Within HSE06-D3(BJ)//r2SCAN+rVV10 with a ωB97M-V cluster correction, the etch step (*N)2(*NH)SiF + HF(g) → (*N)2SiF2···*NH2 (HF adding across the Si-N back bond (to *NH); biaxially strained by +4%) on β-Si3N4(0001) with 6.0 NH2 and 6.0 NH per nm² (1.62 nm² cell) (remark: not checked against measurements) is found to have an energy of adsorption before reaction (negative = favourable) of -0.67 eV and a reaction energy from separated reactants to product of 0.15 eV.

The etch step (*O)Si(OH)3 + HCOOH(g) → *OH + Si(OCHO)(OH)3(g) (HCOOH breaking the last Si-O back bond; once the site has reacted with 2 H2O) on amorphous SiO2 slab terminated with OH at an areal density of 4.1 nm⁻² (at the Si that starts bonded to O at 1.61, O at 1.61, O at 1.63 and O at 1.65 Å, whose 1.63 Å bond breaks, 1.45 nm² cell) was studied in r2SCAN+rVV10 (remark: not checked against measurements; one patch of a glass that a learned potential made; one site of one small amorphous model; the surface is metastable, as it has a lower form), where its energy of adsorption before reaction (negative = favourable) equals -0.98 eV, its reaction energy from separated reactants to separated products equals 0.77 eV, its energy of the adsorbed products relative to the separated reactants equals -0.46 eV and its desorption energy E_des of the volatile product equals 1.24 eV.

The reaction BCl3 → BCl2* + Cl* (dissociative adsorption) on clean Ir(111) (1.02 nm² cell) was studied in rev-vdW-DF2//r2SCAN+rVV10 (remark: not checked against measurements), where its ΔE_ads before reaction (negative if bound) equals -1.07 eV, its reaction energy relative to the separated reactants equals -1.31 eV and its reaction energy at the most stable site found, from separated reactants to product equals -1.51 eV.

Within RPBE//r2SCAN+rVV10, the etch step (*Si)3SiF + H2O(g) → (*Si)2SiF(OH) + *SiH (H2O breaking the Si-Si back bond) on F-Si(111) surface with each top Si atom singly terminated (1.15 nm² cell) (remark: not checked against measurements) is found to have an energy of adsorption before reaction (negative = favourable) of 0.26 eV and a reaction energy from separated reactants to product of 0.37 eV.

The reaction Mg(C5H5)2(g) → MgC5H5* + C5H5* (dissociative adsorption; MgC5H5 goes to the Ga atom and C5H5 to the As atom) at two top atoms that surface each other across a trough (bare Ga and bare As) on adsorbate-free GaAs(110) (1.35 nm² cell) was studied in HSE06-D3(BJ)//r2SCAN+rVV10 (remark: not checked against measurements), where its ΔE_ads before reaction (negative if bound) equals -1.20 eV and its reaction energy relative to the separated reactants equals 0.53 eV.

Within ωB97M-V//r2SCAN+rVV10, the reaction HfCl4 → HfCl3* + Cl* (dissociative adsorption) on clean α-Al2O3(0001) surface (1.37 nm² cell) (remark: not checked against measurements) is found to have a ΔE_ads before reaction (negative if bound) of -4.48 eV, a reaction energy relative to the separated reactants of -4.19 eV and a reaction energy at the most stable site found, from separated reactants to product of -4.57 eV.

Within RPBE//r2SCAN+rVV10, the reaction Si2H6(g) → SiH3* + SiH3* (dissociative adsorption; SiH3 goes to the Ge atom and SiH3 to the Si atom) at two bonded surface atoms (bare Si and bare Ge) on H-terminated Si(110) except at the reaction site (1.25 nm² cell) (remark: not checked against measurements) is found to have a ΔE_ads before reaction (negative if bound) of 0.23 eV and a reaction energy relative to the separated reactants of -1.13 eV.

The ligand transfer F* + SOCl2 → Cl* + SOFCl, which hands Cl to a top Hf atom (originally bonded to 5 F and 3 O) on fluorinated (-111) surface of monoclinic HfO2 with 18.3 F atoms per nm² (1.31 nm² cell) was studied in rev-vdW-DF2//r2SCAN+rVV10 (remark: not checked against measurements; the starting site has a lower form; the surface is metastable, as it has a lower form), where its adsorption energy of the reactant in the initial state, negative when bound equals -0.48 eV.

The reaction B(CH3)3(g) → B(CH3)2* + CH3* (dissociative adsorption; B(CH3)2 goes to the C atom and CH3 to the Si atom) at two bonded surface atoms (bare Si and bare C) on otherwise H-covered 4H-SiC(11-20) (1.07 nm² cell) was studied in rev-vdW-DF2//r2SCAN+rVV10 (remark: not checked against measurements), where its ΔE_ads before reaction (negative if bound) equals -0.44 eV and its reaction energy relative to the separated reactants equals -1.91 eV.

The reaction N-AlMe2* + NH3 → N-AlMe(NH2)* + CH4 (co-reactant's ligand exchange; following N-H* + AlMe3 → N-AlMe2* + CH4; the grafted Al is bonded to one N and one NH2 of the surface) on AlN(10-10) with NH2 on every surface Al and H on every surface N, one per atom (0.93 nm² cell) was studied in ωB97M-V//r2SCAN+rVV10 (remark: not checked against measurements), where its ΔE_ads before reaction (negative if bound) equals -0.38 eV, its reaction energy from separated reactants to separated products equals -0.43 eV, its energy of reaction from isolated reactants to isolated products, at the best site identified equals -1.10 eV, its reaction energy ΔE, separated reactants → adsorbed products (before desorption) equals -0.65 eV and its desorption energy of the gas-phase product equals 0.23 eV.

Within r2SCAN+rVV10, the ligand transfer F* + AlCl3 → Cl* + AlFCl2, which hands Cl to a top Zr atom (originally bonded to 6 F) on (100) face of β-ZrF4 (1.54 nm² cell) (remark: not checked against measurements) is found to have an adsorption energy of the reactant in the initial state, negative when bound of -1.83 eV, a reaction energy from the separated reactants to the separated products of 0.02 eV, a reaction energy before product desorption, relative to the separated reactants of -1.93 eV and a desorption energy of the volatile product of 1.95 eV.

Within r2SCAN+rVV10, the ligand transfer F* + SiHCl(CH3)2 → H* + SiFCl(CH3)2, which hands H to a top Zn atom (originally bonded to 4 F and 1 O) on fluorinated wurtzite ZnO(10-10), with 11.9 F per nm² (1.34 nm² cell) (remark: not checked against measurements; the surface is metastable, as it has a lower form) is found to have an adsorption energy of the reactant in the initial state, negative when bound of -0.65 eV and a net reaction energy including product desorption, relative to the separated reactants, for the lowest-energy surface form found of -0.37 eV.